## C$_2$H$_4$* → CH$_2$CH* + H* step on the (001) face of Al/Cu-terminated η2-CuAl, indexed with b < c < a
RPBE//rev-vdW-DF2 results
remark: not checked against measurements
Δ$_r$E for separately adsorbed species: 0.92 eV

## otherwise Cl-passivated Si(001)-(2 × 1) surface, reaction SnCl2(g) → SnCl2* (addition to dangling bonds; the Sn atom bridges the two sites) at the two atoms of one dimer (bare Ge and bare Ge), 2.36 nm² cell
r2SCAN+rVV10 results
remark: this method missed its lab check on barriers; no saddle was found; the barrier from the intact adsorbed state is unknown
forward barrier relative to the initial state of the path: 0.00 eV

## clean AlN(10$\bar{1}$0), ordered monolayer of the carboxylic acid C12H22O2 (R-COOH → RCOO* + H*, R = undec-10-enyl, H* on a surface anion), 4.32 molecules per nm², 2 per cell
optB88-vdW on rev-vdW-DF2 geometries results
remark: not checked against measurements
reaction energy per molecule relative to the uncoated surface and gas-phase molecules (negative = favorable): -5.21 eV

## monoclinic HfO2(001) on amorphous SiO2, O atom (bonded to 2 Hf at 1.89 to 2.01 Å with an angle of 116°; 2.7 Å from the defect's centre; 0.3 Å into the monoclinic HfO2 from the interface) at interstitial H (charge -1; 0.4 Å into the monoclinic HfO2 from the interface) in a stack
r2SCAN ΔSCF on HSE06 geometries results
remark: atoms' shifts narrowly missed their lab check; one small model of the interface
O 1s binding energy shift with respect to the average peak position within the monoclinic HfO$_2$ without the defect: -1.20 eV

## gaseous PMe2(OiPr), name: isopropoxydimethylphosphine
binary-encounter-Bethe (BEB) theory on Hartree-Fock orbitals with an ωB97M-V threshold results
remark: not checked against measurements
σ$_{ion}$ (total, electron impact, 70 eV): 18.4 Å²
σ$_{ion}$ (total, electron impact, 100 eV): 18.0 Å²
σ$_{ion}$ (total, electron impact, 200 eV): 14.3 Å²
σ$_{ion}$ (total, electron impact, 500 eV): 8.36 Å²
σ$_{ion}$ (total, electron impact, 1000 eV): 5.07 Å²

## hydroxylated α-Al2O3(0001), with 15.3 bridging OH per nm², Ni atom (in C5H5Ni; bonded to 5 C, and to 3 O of the surface) of the adsorbed product of the step O-H* + NiCp2 → O-Ni(C5H5)* + CpH, coverage 0.73 per nm²
PBEsol ΔSCF on r2SCAN+rVV10 geometries results
remark: its lab check passed, but had no case like this; its calibration, in a metal, may not carry over; the product may have lower forms; about the mean of a spin-split line; functionals disagree widely; less sure for a transition metal in a compound
E$_B$(Ni 2p3/2) (adsorbate-free surface E$_{vac}$ = 0, calibrated to one experimental line): 857.50 eV

## amorphous Ga$_2$O$_3$ (a-Ga$_2$O$_3$), O atom (bonded to 3 Ga; 2.74 Å from the defect) at an O vacancy with one H 2.4 Å away (charge -1; as H on metal; the missing O was bonded to 4 Ga; the metals nearest to the vacant site are Ga at 1.2 Å, Ga at 1.5 Å, Ga at 3.2 Å, Ga at 3.4 Å and Ga at 3.4 Å)
HSE06 on r2SCAN geometries results
remark: such values missed their lab check; a learned potential made the glass; metals trap two of the electrons
¹⁷O quadrupolar coupling constant C_Q: 5.67 MHz

## planar-constrained hexagonal h-ZnS with 8.33% of the cations replaced by Mg, stress-free, one quasi-random Zn44Mg4S48 cell
LDA results
remark: not checked against measurements
cell length a: 3.931 Å
lattice constant c: 5.579 Å

## atomic N adsorbed on GaAs(100)-(2×2), ending in As-S pairs, coverage 0.78 per nm²
r2SCAN+rVV10 results
shortest bond length between an N atom of the adsorbate and an Ga atom of the surface: 1.96 Å
shortest bond length between an N atom of the adsorbate and an As atom of the surface: 1.80 Å

## cubic BN (F-43m) with S on 6.25% of the N sites (5.3×10²¹ cm⁻³), periodic array of neutral dopants, at the undoped r2SCAN lattice, no spin-orbit coupling
TASK on r2SCAN geometries results
remark: not checked against measurements
dopant-induced shift of the lowest CBM sublevel: -0.640 eV
spectral weight of the lowest level of the split conduction band edge: 32 %
dopant-induced shift of the second-lowest CBM sublevel: -0.436 eV
unfolding weight of the second CBM sublevel in order of increasing energy: 66 %

## dissociation of adsorbed N$_2$O into adsorbed NO and N on Rh(111) at an EtCp precoverage of 1.9 nm⁻², 1.57 nm² cell
RPBE//rev-vdW-DF2 results
remark: the clean surface's cell may differ in width
transition-state destabilisation relative to the clean surface, both energies referenced to the gas (positive = less stable): -0.15 eV

## a free-standing (010) film of 8 cation layers cut from non-polar orthorhombic (Pbcn) ZrO2, indexed on a 5.0 × 5.6 × 5.2 Å cell, bare
one-shot HSE06 on r2SCAN+rVV10 orbitals and geometries results
remark: not checked against measurements; the Pbcn crystal isn't quite a minimum; it may have no barrier to the lower form; only metastable; the k-mesh can miss a band edge
average bulk-based EA of the two surfaces: -0.42 eV

## CoCp2 adsorbed on a free monolayer of WS2, coverage 0.72 per nm², intact
RPBE-D3//r2SCAN+rVV10 results
remark: not checked against measurements; the gap nearly closes, so it's sensitive to the cell and method
electronic adsorption energy ΔE$_{ads}$, exothermic negative: -0.58 eV

## a-InZnO (In:Zn = 1:3), O atom (bonded to 1 In and 4 Zn; 3.30 Å from the defect) at an O vacancy with one H 2.2 Å away (charge -1; as H on metal; the missing O was bonded to 1 In and 3 Zn; the metals nearest to the vacant site are Zn at 1.6 Å, In at 1.9 Å, Zn at 2.1 Å, Zn at 2.2 Å and Zn at 3.2 Å)
LAK on r2SCAN geometries results
remark: such values missed their lab check; a learned potential made the glass; the structure isn't a minimum in HSE06; it may ionize in a larger cell; metals trap two of the electrons, and in HSE06 such forms are almost never as stable as charge +1
¹⁷O quadrupolar coupling constant C_Q: 1.81 MHz

## rutile SnO2 (P42/mnm), Ga on Sn's site next to In on Sn's site, in its lowest form at each charge
DD-r2SCAN results
remark: the supercell may bias an open shell's anisotropy; not checked against measurements
sensitivity of the defect formation energy to biaxial tensile strain in the (001) plane, charge state -1, electron chemical potential at the VBM: -44 meV/%
formation energy change per unit tensile strain under [100] uniaxial stress, q = -1, E$_F$ at the valence band maximum: -9 meV/%

## shorted capacitor of polar (Pca21) ZrO2 (001) on Ti-ended TiN(111) and under Mo(110), 8 cation planes thick, rock-salt TiN and bcc Mo strained to fit the film, abrupt single-domain model, polarization counted from cubic fluorite, polarized toward the top interface, at the interface that the polarization points away from
r2SCAN+rVV10 results
remark: not checked against measurements
interfacial O–Ti contact density (O in the film, Ti in the electrode): 22.5 per nm²
d$_{min}$(O_film–Ti_electrode): 2.08 Å
mean contact distance d(O_film–Ti_electrode): 2.15 Å
interfacial Zr–Ti contact density (Zr in the film, Ti in the electrode): 25.0 per nm²
d$_{min}$(Zr_film–Ti_electrode): 2.94 Å
mean contact distance d(Zr_film–Ti_electrode): 3.46 Å